crystal & symmetry & functional & result \\
\hline
Y2Ni3 & Cmce & r2SCAN & states at the Fermi level per eV per atom of its element (Y 4d) 0.62; states at the Fermi level per eV per atom of its element (Ni 3d) 0.44 \\
SrCaPt & Pnma, orthorhombic & r2SCAN & states at the Fermi level per eV per atom of its element (Sr 4d) 0.27; states at the Fermi level per eV per atom of its element (Ca 3d) 0.21; states at the Fermi level per eV per atom of its element (Pt 5d) 0.060 \\